Calculated properties

Crystal  Symmetry  Case  Theory  Remark  Electron affinity [eV]  observed
anticotunnite sodium sulfide (001)  -  4.2 Å film  RPBE  -  1.39  -
B1 magnesium selenide (110)  -  9.7 Å film  PBEsol+D3  -  3.97  -
wurtzite CdTe  P63mc  (10-10) surface, 12.1 Å film  GGA-PBE  -  4.11  CdTe (F-43m): electron affinity = 4.5 eV (300 K)
In4Ga2Se5S  -  nanosheet  GGA-PBEsol  doubtful  4.28  -